Calculations on ZrNb3Al2C2 in P3m1 (at 3 GPa) with SCAN yield a DOS within ~0.2 eV of EF of 0.363 states/eV per atom.

Calculations on AlBAsSb in R3m (+0.75% biaxial strain in the (0001) plane) with PBE yield a DOS within ~0.2 eV of EF of 0.176 states/eV per atom, an average vF of 3.774 10⁵ m/s, an E_strain of 0.676 meV atom⁻¹ and a mean in-plane stress σ∥ (positive = tensile) of 0.668 GPa.

With RPBE, we obtain for tetragonal MoGeSi in I4mm a DOS within ~0.2 eV of EF of 0.134 states/eV per atom.

Calculations on orthorhombic W3V in Cmmm ((001)-plane biaxial strain: +1%) with PBEsol yield a DOS within ~0.2 eV of EF of 0.482 states/eV per atom, an E_strain of 4.279 meV atom⁻¹ and a mean in-plane stress σ∥ (positive = tensile) of 4.481 GPa.

Calculations on rhombohedral Sn2Cu3Ni3 in R3m with WC yield a DOS within ~0.2 eV of EF of 0.462 states/eV per atom.

With r²SCAN, we obtain for tetragonal In2AsN in P-4m2 (ε_biax = -3% in the (001) plane, all other strains zero) (remark: doubtful) a DOS within ~0.2 eV of EF of 0.115 states/eV per atom and an E_strain of 25.34 meV atom⁻¹.

Calculations on tetragonal Co2RuTa in P4/mmm with PBEsol yield a DOS within ~0.2 eV of EF of 1.052 states/eV per atom and an average vF of 3.162 10⁵ m/s.

With r²SCAN, we obtain for a two-dimensional (2D) nanosheet of TaTeSe (εyy = +2.4%, other strain components zero, y in-plane and ⊥ shortest lattice vector) a DOS within ~0.2 eV of EF of 0.852 states/eV per atom, an E_strain of 5.675 meV atom⁻¹ and a 2D uniaxial stress σ (positive in tension) of 2.123 N/m.

Calculations on monoclinic Co4Fe in C2/m (+3% uniaxial strain parallel to [100]) with PBEsol yield a DOS within ~0.2 eV of EF of 1.037 states/eV per atom, a spin polarization around the Fermi energy of -68.24 %, a highest spin moment of any atom of 2.497 μB and a uniaxial stress σ (positive in tension) of 9.175 GPa.

When Mo (Im-3m) is measured, the shear modulus is 125.6 GPa (bcc, polycrystal, 298 K), the Young's modulus is 329 GPa (wire), the C11 is 466.1 GPa (bcc, single crystal, 300 K) and the C12 is 176 GPa (single crystal, 293 K, ultrasonic). With PBEsol, we obtain for Mo (molybdenum) a DOS within ~0.2 eV of EF of 0.624 states/eV per atom, an average vF of 7.878 10⁵ m/s, a Hill-averaged shear modulus GH of 125.5 GPa, an E_VRH of 327.2 GPa, a C11 of 487.0 GPa and a C12 of 171.8 GPa.

With r2SCAN+D3(BJ), we obtain for trigonal ReWS2Se2 in P3m1 a DOS within ~0.2 eV of EF of 0.603 states/eV per atom.

With LDA, we obtain for monoclinic Pt2GeSi in P21/m a DOS within ~0.2 eV of EF of 0.251 states/eV per atom.

Calculations on trigonal Sn2AgLi in P-3m1 (under 1 GPa) with PBE yield a DOS within ~0.2 eV of EF of 0.384 states/eV per atom and an average vF of 9.654 10⁵ m/s.

Calculations on BaPtAl in P-6m2 with PBE yield a DOS within ~0.2 eV of EF of 0.893 states/eV per atom.

With PBEsol, we obtain for Ca2LaCP in P4mm (-1.5% biaxial strain in the (001) plane) a DOS within ~0.2 eV of EF of 0.089 states/eV per atom, an E_strain of 2.900 meV atom⁻¹ and a mean in-plane stress σ∥ (positive = tensile) of -1.234 GPa.

Calculations on a two-dimensional (2D) nanosheet of TaSTe (both in-plane lattice constants changed by +4%) with PBEsol yield a DOS within ~0.2 eV of EF of 0.803 states/eV per atom, an E_strain of 32.99 meV atom⁻¹ and a mean normal membrane stress (tension positive) of 3.465 N/m.